Calculated properties

Calculations on TiW2CrN4 (P-6m2) with GGA-PBEsol yield a near-Fermi-level density of states (DOS, window half-width ≈ 0.4 eV) of 0.534 states/eV per atom and an E − E(P3m1 order, 9% unlike pairs) of -70.90 meV per atom.
Calculations on Zn3Ni7 (C2/m) ((010)-layered antiferromagnetic order) with MS1 (remark: doubtful: a label or description may not fit the structure that was computed) yield a near-Fermi-level density of states (DOS, window half-width ≈ 0.4 eV) of 0.705 states/eV per atom and a maximum atom-resolved spin moment of 0.491 μB.
With HSE, we obtain for Hf4NbMoSe6Te6 (P1) a near-Fermi-level density of states (DOS, window half-width ≈ 0.4 eV) of 0.184 states/eV per atom, a spin polarization near the Fermi level of 19.02 % and a maximum atom-resolved spin moment of 1.252 μB.
With HSE12s, we obtain for Mg4Ta2Pd3Ir3 (P4/mmm) a near-Fermi-level density of states (DOS, window half-width ≈ 0.4 eV) of 0.454 states/eV per atom.
With r²SCAN, we obtain for Ni5CoO8 (F-43m) (-1% biaxial strain parallel to (111)) (remark: doubtful: the cells may be in different spin or electronic states, so their differences needn't come from the stated change) a near-Fermi-level density of states (DOS, window half-width ≈ 0.4 eV) of 0.544 states/eV per atom, a spin polarization near the Fermi level of 84.09 % and a maximum atom-resolved spin moment of 2.305 μB.
Calculations on La2Co2PbGe3Si2 (Cm) with HSE yield a near-Fermi-level density of states (DOS, window half-width ≈ 0.4 eV) of 0.277 states/eV per atom.
With DFT-LDA, we obtain for NiCo5S8 (F-43m) a near-Fermi-level density of states (DOS, window half-width ≈ 0.4 eV) of 0.635 states/eV per atom.
With vdW-DF-C09, we obtain for Cu7Pt5 (Cm) (+1.5% biaxial strain parallel to (001)) a near-Fermi-level density of states (DOS, window half-width ≈ 0.4 eV) of 0.647 states/eV per atom.
Calculations on PdCoB2 (P21/c) with BEEF-vdW yield a near-Fermi-level density of states (DOS, window half-width ≈ 0.4 eV) of 0.467 states/eV per atom.
Calculations on V7Nb6 (R-3m) with MS-B86bl yield a near-Fermi-level density of states (DOS, window half-width ≈ 0.4 eV) of 1.064 states/eV per atom.
With HSE, we obtain for FeTiN (P4/nmm) (FM configuration) a near-Fermi-level density of states (DOS, window half-width ≈ 0.4 eV) of 0.310 states/eV per atom, a spin polarization near the Fermi level of -28.06 % and a maximum atom-resolved spin moment of 2.840 μB.
With optPBE-vdW, we obtain for Al5CoRh2W2 (P1) (ordered Cm structure) a near-Fermi-level density of states (DOS, window half-width ≈ 0.4 eV) of 0.447 states/eV per atom.
With vdW-DF-cx, we obtain for Zn2Sn4S3Se3 (C2/m) (using the Pb4Zn2S3Se3 cell parameters) a near-Fermi-level density of states (DOS, window half-width ≈ 0.4 eV) of 0.094 states/eV per atom.
With GGA-PBEsol, we obtain for V5Ba5O14 (P-3m1) (+1% biaxial strain parallel to (0001)) a near-Fermi-level density of states (DOS, window half-width ≈ 0.4 eV) of 0.398 states/eV per atom, a spin polarization near the Fermi level of 51.08 % and a maximum atom-resolved spin moment of 1.121 μB.
Calculations on Sb2As2Te3 (Pm) with r2SCAN+rVV10 yield a near-Fermi-level density of states (DOS, window half-width ≈ 0.4 eV) of 0.164 states/eV per atom.
With r2SCAN+SOC, we obtain for In4CdAl3La4Mg4 (P-43m) a near-Fermi-level density of states (DOS, window half-width ≈ 0.4 eV) of 0.472 states/eV per atom.